ZnLa2PbO6 [R-3]; HSE; theoretical band gap: 3.03 eV
ordered Sn0.5Ge0.5C2 [P-3m1]; HSE12; theoretical band gap: 0.00 eV